Task: estimate the HSE06 ΔSCF on r2SCAN geometries result for a Si-on-C antisite neighboring vanadium at the Si position in 4H-SiC [No. 186] (4H polytype, charge +3, on the C site with 4 Si at 1.88 to 1.90 Å, atom: V with 5 C at 2.08 to 2.69 Å and 6 Si at 2.20 to 2.59 Å, part of the defect) (remark: such values missed their lab check, which had only other elements).
Answer: core-level V 2p binding-energy shift (relative to vanadium (V, which isn't a vacancy) on Si's site at charge +1) -1.02 eV